First-principles data

GGA-PBEsol gives the SnCuSbSe3 (0 1 0) surface [P21/m] (d_slab = 4.0 Å) a surface energy per unit area of 0.27 J/m².
r2SCAN+rVV10 gives the FeRuTiGe (1 1 0) surface [F-43m] (d_slab = 4.2 Å) (remark: doubtful) a WF of 4.17 eV.
HISS predicts that substitutional Y on the Ta site (Y_Ta) in theta-tantalum mononitride [P-6m2] (1-in-18 replacement) has a DOS within ~0.4 eV of EF of 0.202 states/eV per atom.
r²SCAN predicts that the neutral Sr vacancy (V_Sr) in PtCoSr2N [P4/mmm] (30-atom cell, chemical potentials of the pure elements) has a defect formation energy of 3.66 eV.
v2-sregTM gives the Ca4S3 (11-20) surface [R-3m] (d_slab = 9.9 Å) a WF of 2.52 eV.
r²SCAN gives the SnAgYTe3 (1 1 0) surface [P21/m] (d_slab = 7.6 Å) a calculated Eg^dir of 1.375 eV.
r²SCAN gives Zr4ScN5 [I4/m] a formation energy from the elements of -2.02 eV per atom.
r2SCAN+rVV10 gives Hg8TaZr7 [I4/mmm] (intermediate pair) a DOS within ~0.4 eV of EF of 0.842 states/eV per atom.
GGA-PBEsol gives neutral Ir on the W site (Ir_W) (site 2 of 2) in Rh2IrW [Amm2] (32-atom host supercell) a DOS within ~0.4 eV of EF of 0.808 states/eV per atom.
GGA-PBEsol gives BiSr2I [R-3m] (remark: without LO-TO splitting) a highest optical phonon frequency at Γ of 131 cm⁻¹.
HSEsol+SOC gives Zn2Pt2La [I4/mmm] a DOS within ~0.4 eV of EF of 0.364 states/eV per atom.
GGA-PBEsol gives the neutral Zn vacancy (V_Zn) in ZnAu5Pd2 [Pbam] (32-atom host supercell) a DOS within ~0.4 eV of EF of 0.325 states/eV per atom.
r2SCAN+D3(BJ) predicts that an ultrathin sheet of SnWS4 [C2/m] (4 layers thick) has a DOS within ~0.2 eV of EF of 0.248 states/eV per atom.
PET-OMat-S (machine-learned potential) gives substitutional Br on the S site (Br_S) (site 2 of 6) in a sheet of MoW4S6Te4 (1-in-18 replacement) a ΔE_sub of 1.01 eV.
GGA-PBEsol gives Cu2CaSrP2 [P-3m1] a formation energy from the elements of -0.88 eV per atom.
PET-MAD-S 1.6 (machine-learned potential) predicts that a neutral Zr interstitial (Zr_i) in SnZr2 [Pnma] (in the zirconium-rich limit, using a cell of 24 atoms) has a defect formation energy of 4.15 eV.